First-principles data

[r2SCAN] interface between Ba3Ru and SiO2 (remark: a learned potential made the glass): effective gate work function φ_m,eff = 2.758 eV, work function Φ of the detached electrode = 2.239 eV
[r2SCAN+rVV10] Pb2ZrTiO6(110) [perovskite (100)] on a MgS(100) substrate: work per unit area to separate the interface into two free surfaces = 0.77 J m⁻², shortest distance across the interface = 2.12 Å, interface dipole = -0.62 eV
[HSE06+SOC] InAlAs (In fraction 0.4375)/InAlP (In fraction 0.875) (substrate: InP(001)): conduction band offset ΔE_c (positive if lower in In0.4375Al0.5625As) = -0.144 eV, valence band offset ΔE_v (positive if lower in In0.875Al0.125P) = 0.189 eV, calculated band gap of In0.4375Al0.5625As = 1.528 eV, calculated band gap of In0.875Al0.125P = 1.573 eV
[a dielectric-dependent hybrid+SOC] PbZr0.25Hf0.75O3/SrSnO3 (substrate: PbZr0.25Hf0.75O3(001)): valence band offset ΔE_v (positive if lower in SrSnO3) = 1.387 eV, calculated band gap of PbZr0.25Hf0.75O3 = 3.499 eV, calculated band gap of SrSnO3 = 3.988 eV
[HSE06+SOC] In0.25Ga0.75As0.625P0.375/Al0.1875Ga0.8125As on GaAs(110): conduction band offset ΔE_c (positive if lower in In0.25Ga0.75As0.625P0.375) = 0.135 eV, valence band offset ΔE_v (positive if lower in Al0.1875Ga0.8125As) = 0.000 eV, calculated band gap of In0.25Ga0.75As0.625P0.375 = 1.399 eV, calculated band gap of Al0.1875Ga0.8125As = 1.534 eV
[r2SCAN+rVV10] Ta2C(01-11) on a NdScO3(100) substrate: shortest distance across the interface = 1.99 Å, interface dipole = 1.88 eV
[r2SCAN+rVV10 with HSE06 band edges] Ir(001) on Ta2O5(100) (B-type pentoxide structure): n-SBH = 1.62 eV
[r2SCAN] interface between crystalline HfMoC2 and HfSiO4, interfacial oxygen 7 nm⁻² (remark: a learned potential made the glass; this method failed its lab check): effective gate work function φ_m,eff = 4.387 eV
[r2SCAN+rVV10] HoRh(111) on a hexagonal MoS2(0001) substrate (remark: this method failed a lab check: work of separation): work per unit area to separate the interface into two free surfaces = 1.44 J m⁻²
[r2SCAN+rVV10] Ni3Si(110) on a CuAlTe2(110) substrate (remark: this method failed a lab check: work of separation): work per unit area to separate the interface into two free surfaces = 2.49 J m⁻²
[r2SCAN+rVV10] R-3m HgIn(11-20) on I41/amd YPO4(100) (remark: this method failed a lab check: work of separation): work per unit area to separate the interface into two free surfaces = 0.50 J m⁻²
[r2SCAN] Na/AlGaN2(10-10) interface: specific interfacial energy = 1.30 J m⁻²
[r2SCAN+rVV10 with HSE06 band edges] BiOI monolayer/TiN(100) interface (remark: this method failed a lab check: a barrier's change between two contacts, against spectra): p-SBH = 2.844 eV
[r2SCAN+rVV10] cubic HfO2(110) (distorted by relaxation) on a FeCo(110) substrate (remark: this method missed its lab check): out-of-plane static permittivity of the film's bulk crystal = 31.9, bulk ε_∞ of the film material along the surface normal = 4.93
[dielectric-dependent PBE0] Si0.8Nd0.2O1.9/GaN insulator-semiconductor interface (remark: a learned potential made the glass; 4f levels left out): calculated band-gap energy of the gate insulator = 7.942 eV
[r2SCAN+rVV10 with HSE06 band edges] Cr2AlC(0001)/CuBSe2(110) stack (remark: this method failed a lab check: a barrier's change between two metals on one substrate): n-SBH = 1.32 eV, p-SBH = 1.03 eV
[r2SCAN+rVV10] rock salt-type LiF(110)–Ag(111) interface: metal–substrate distance = 2.65 Å
[r2SCAN+rVV10] KBr(100) on a ZrSiO4(110) substrate: work per unit area to separate the interface into two free surfaces = 0.30 J m⁻², shortest distance across the interface = 2.69 Å, interface dipole = -1.19 eV
[r2SCAN with HSE06 band edges] Sc3Si5/AlGaN2(000-1) interface (remark: this method failed its lab check): n-SBH = 2.16 eV, p-SBH = 2.02 eV
[r2SCAN with HSE06 band edges] interface between crystalline Mo3ZrC4 and Al2O3 (remark: a learned potential made the glass; doubtful): p-SBH = 4.481 eV
[a dielectric-dependent hybrid+SOC] K0.5Ag0.5NbO3/La0.5Y0.5ScO3 on K0.5Ag0.5NbO3(001): valence band offset ΔE_v (positive if lower in La0.5Y0.5ScO3) = 0.478 eV, calculated band gap of K0.5Ag0.5NbO3 = 2.731 eV, calculated band gap of La0.5Y0.5ScO3 = 6.344 eV
[r2SCAN+rVV10] Ba2Bi2O5(10-1) on a CaCd2P2(0001) substrate: work per unit area to separate the interface into two free surfaces = 0.67 J m⁻², shortest distance across the interface = 2.31 Å, interface dipole = -1.79 eV
[r2SCAN+rVV10] Nb2Se3(10-1) on a trigonal La2O3(0001) substrate (remark: this method failed a lab check: work of separation): work per unit area to separate the interface into two free surfaces = 0.79 J m⁻²
[HSE06] S in place of Ge at the interface of NiGe(010) on Ge(001), 1.55×10¹⁴ per cm² (remark: a coarse k-mesh; an idealized interface; the same calculation in r2SCAN failed its lab check): ΔSBH for electrons (doped − undoped) = 0.00 eV